Calculated properties

Within r2SCAN, an O atom (bonded to 1 In and 2 Zn; 3.13 Å from the defect) at interstitial H (charge +1; as a hydroxyl; nearest metals Ga at 2.7 Å, In at 2.8 Å, In at 2.8 Å, In at 2.8 Å and Zn at 2.9 Å) in amorphous indium gallium zinc oxide with an atomic ratio of In:Ga:Zn = 3:1:2 (remark: not checked against measurements; a learned potential made the glass; includes a lasting rearrangement of the glass; without the cell's charged background, about 0.2 eV higher per unit of positive charge; with the core hole its sign may differ) is found to have an initial-state O 1s binding-energy shift (relative to its element's mean in the defect-free film) of 0.06 eV and an initial-state O 1s binding-energy shift (relative to the same atom without the defect) of 0.02 eV.
Within r2SCAN-D4//ωB97X-D3(BJ), the gas-phase ligand exchange Ti(N(CH3)2)4 + Si2H6 → TiH(N(CH3)2)3 + CH3N(CH3)SiH2SiH3 (remark: not checked against measurements; the saddle lies below the separated products) is found to have an activation enthalpy at 298 K (from separated reactants, singlet path) of 39.7 kJ/mol.
Within scalar-relativistic CCSD(T), a free pair of neutral carbon and cobalt atoms (lowest-energy state found, zero impact parameter, as a function of c.m. collision energy) (remark: not checked against measurements) is found to have a distance of closest approach (at 1 eV) of 1.190 Å, a distance of closest approach (at 3 eV) of 1.139 Å, a distance of closest approach (at 10 eV) of 1.026 Å, a distance of closest approach (at 30 eV) of 0.873 Å, a distance of closest approach (at 100 eV) of 0.687 Å and a distance of closest approach (at 300 eV) of 0.521 Å.
Within PBEsol on HSE06 geometries, the oxygen vacancy paired with carbon incorporated on the oxygen sublattice in corundum (Al2O3) (charge -1, spin 1/2, about C1 symmetry, nucleus: Al with 5 O at 1.85 to 1.99 Å, 3.27 Å from the atom with the most spin) (remark: the isotropic part lacks core polarization) is found to have an isotropic ²⁷Al hyperfine coupling a of 213 MHz and an axial ²⁷Al hyperfine coupling b (A∥ = a + 2b) of 11.4 MHz.